Calculated properties

Within PW91, Al<sub>3</sub>PAs<sub>2</sub> (space group #156) is found to have a hole mass (harmonic mean over directions) of 0.275 m_e. Within PBEsol, Li<sub>2</sub>TaNbO<sub>6</sub> (space group #225) (remark: doubtful) is found to have a hole mass (harmonic mean over directions) of 1.628 m_e. Within optB88-vdW, K2BiCPO7 (space group P21/m) (+4.5% uniaxial strain along [100], other dimensions held) (remark: doubtful) is found to have a hole mass (harmonic mean over directions) of 1.545 m_e. Within SCAN, a free-standing 2D crystal of Ga<sub>4</sub>Se<sub>3</sub>S (isotropic in-plane strain of +1%) (remark: doubtful) is found to have a hole mass (harmonic mean over directions) of 2.686 m_e. Within PBEsol, Cs<sub>2</sub>SiCl<sub>2</sub>F<sub>4</sub> (space group #139) (+1% (110) biaxial strain) is found to have a hole mass (harmonic mean over directions) of 2.142 m_e, an energy relative to the unstrained cell of -0.054 meV/atom and a mean in-plane stress, positive in tension of 0.166 GPa. Cu<sub>2</sub>FeSiTe<sub>4</sub> (space group #42) was studied in PBE+U, where its hole mass (harmonic mean over directions) equals 0.257 m_e and its largest spin moment on one atom equals 3.532 μB. TaNbO5 (space group Pmc21) (-1.5% uniaxial strain along [010]) was studied in AM05 (remark: doubtful), where its hole mass (harmonic mean over directions) equals 4.707 m_e. Sn<sub>2</sub>GeSiO<sub>8</sub> (space group #35) was studied in LDA, where its hole mass (harmonic mean over directions) equals 1.426 m_e. Within r2SCAN+D4, InGaS<sub>2</sub> (space group #160) (-1% (0001) biaxial strain) is found to have a hole mass (harmonic mean over directions) of 0.375 m_e. rutile HfO2 (space group P42/mnm) (+3% uniaxial strain along [110]) was studied in PBEsol, where its hole mass (harmonic mean over directions) equals 2.148 m_e, its energy relative to the unstrained cell equals 13.04 meV/atom and its uniaxial stress, positive in tension equals 11.35 GPa. Within PBEsol, Li<sub>2</sub>CuTeS<sub>3</sub>I (space group #8) (+1% (010) biaxial strain) is found to have a hole mass (harmonic mean over directions) of 0.752 m_e. Within LDA, Cu3Ga2AlO6 (space group C2/m) (remark: doubtful) is found to have a hole mass (harmonic mean over directions) of 1.123 m_e. Within PBE, YScTa<sub>2</sub>O<sub>8</sub> (space group #3) (remark: doubtful) is found to have a hole mass (harmonic mean over directions) of 2.748 m_e. Within GLLB-SC, GeC (space group #166) is found to have a hole mass (harmonic mean over directions) of 0.848 m_e. Cu<sub>2</sub>InAlO<sub>4</sub> (space group #10) was studied in PBE, where its hole mass (harmonic mean over directions) equals 1.213 m_e. Sr<sub>2</sub>ZnN<sub>2</sub> (space group #139) (-1% (100) biaxial strain) was studied in PBEsol (remark: doubtful), where its hole mass (harmonic mean over directions) equals 0.750 m_e.